Calculated properties

MACE-MPA-0 (machine-learned potential) run on ZrTaRu2 in Fm-3m (remark: without LO-TO splitting) finished: ω_max(Γ) = 202 1/cm
AM05 run on KSnAlF6 in P1, triclinic (remark: doubtful) finished: electron effective mass m* = 0.75 m_e
N12 run on BaVN3 in Cmcm, orthorhombic, under 16 GPa pressure finished: D(E) averaged from about 0.2 eV below to about 0.2 eV above EF = 0.241 states/eV per atom
PBEsol run on Al5P4Sb in Imm2, orthorhombic finished: E_form = -0.45 eV per atom
PBEsol run on Zn5STe4 in R3m finished: hole conductivity effective mass (directional harmonic mean) = 0.196 m_e, Hill shear modulus = 24.86 GPa, VRH Young's modulus = 64.58 GPa, elastic constant C11 = 91.05 GPa, elastic constant C12 = 36.41 GPa
PBEsol run on TaIr in P4/mmm, tetragonal finished: D(E) averaged from about 0.2 eV below to about 0.2 eV above EF = 0.723 states/eV per atom, Fermi velocity averaged over the Fermi surface = 6.476 10⁵ m/s
r2SCAN+D3(BJ) run on t-zirconia, +1.5% shear, axes [100] and [001] finished: lowest ω_opt(Γ) (< 0 if imaginary) = 115.0 1/cm, mean high-frequency relative permittivity = 5.084, direction-averaged n(0) = 2.255; vs expt.: ZrO2 (tetragonal, P42/nmc): refractive index 2.05 (film, visible region, approximate); unstrained ZrO2 (tetragonal, P42/nmc): electronic permittivity 4.9 (orientation average)
OFR2 run on Rh2NiInB in P4/mmm finished: atomic volume = 13.0 Å^3/atom
HSE06 run on HfZrPtTeS5 in Cm (remark: doubtful) finished: theoretical VBM–CBM gap = 0.21 eV
PBEsol run on Ba2O2Te in C2/m, monoclinic finished: hole conductivity effective mass (directional harmonic mean) = 0.584 m_e, Hill shear modulus = 23.60 GPa, VRH Young's modulus = 60.71 GPa, polycrystalline Poisson's ratio ν (Hill average) = 0.286, speed of sound (longitudinal, polycrystalline) = 3.702 km/s
SG4 run on Zr6Ta3Ir2Rh in Cmmm, orthorhombic, biaxially strained by +0.75% in the (100) plane finished: atomic volume = 18.6 Å^3/atom
PET-OMAD-S (machine-learned potential) run on Cu2ZrAs2 in P-3m1, trigonal (remark: without LO-TO splitting) finished: ω_max(Γ) = 246 1/cm
LDA (VWN) run on La2Ru2GeSi in P4mm, tetragonal, under 4 GPa pressure finished: theoretical VBM–CBM gap = 0.00 eV
TASK run on MgZnS2 in P3m1, +1% uniaxial strain along [1-100] finished: theoretical VBM–CBM gap = 4.11 eV
HSE06 run on NaGaSe2 in I-42d, tetragonal finished: theoretical smallest valence-to-conduction band gap at the same k-point = 2.820 eV
r2SCAN+SOC run on TiIrRhPb in I-4m2 finished: E_form = -0.39 eV per atom
PBEsol run on CuGaW2O6 in R3, rhombohedral, biaxially strained by +0.8% in the (0001) plane finished: D(E) averaged from about 0.2 eV below to about 0.2 eV above EF = 0.516 states/eV per atom, strain energy Es = 1.302 meV atom⁻¹, average in-plane normal stress (+ tensile, − compressive) = 2.396 GPa
HSE06 run on PbSnTeSe in P2_1/m, monoclinic finished: theoretical VBM–CBM gap = 0.59 eV
RS-DDH+SOC run on TeSe3O12 in P2, monoclinic finished: theoretical VBM–CBM gap = 3.37 eV
r2SCAN+SOC run on ZrZnIn2 in P4/mmm, tetragonal finished: E_form = -0.36 eV per atom
PBEsol run on Mg3Hg2Te5 in R3m, rhombohedral, under 4 GPa pressure finished: atomic volume = 31.0 Å^3/atom
LDA (VWN) run on Nb3CrC4 in Pm-3m, cubic finished: net magnetization = 0.24 μ_B/atom
HSE06 run on AgInSTe in I2_12_12_1, orthorhombic finished: atomic volume = 29.2 Å^3/atom
LDA run on CsHF in C2/m, monoclinic, uniaxial strain ε = +1.5% along [100] (remark: doubtful: it relaxed to a cell whose proportions differ from the given one's by over 8%) finished: atomic volume = 20.3 Å^3/atom
PBE0 run on Pt2P3N in P2_1, monoclinic finished: theoretical VBM–CBM gap = 1.39 eV
PBEsol run on arsenopyrite-type FeAsTe finished: atomic volume = 17.4 Å^3/atom
BEEF-vdW run on PdNiSn in P4/nmm, tetragonal finished: D(E) averaged from about 0.2 eV below to about 0.2 eV above EF = 0.284 states/eV per atom
HSE06 run on InGaAlAs3 in C222_1, orthorhombic finished: theoretical smallest valence-to-conduction band gap at the same k-point = 1.418 eV
PBEsol run on Ga2AlBSb4 in P3m1, trigonal, +2% (0001) biaxial strain, out-of-plane dimension fixed finished: lowest ω_opt(Γ) (< 0 if imaginary) = 37.45 1/cm
r2SCAN run on LaTi2MgC in P4/mmm, tetragonal finished: lowest ω_opt(Γ) (< 0 if imaginary) = 36.79 1/cm
GFN1-xTB (tight binding) run on InAlP2 in P-4m2, tetragonal, biaxially strained by +0.5% in the (110) plane finished: atomic volume = 23.9 Å^3/atom
r2SCAN+rVV10 run on V4C3 in R-3m finished: D(E) averaged from about 0.2 eV below to about 0.2 eV above EF = 0.465 states/eV per atom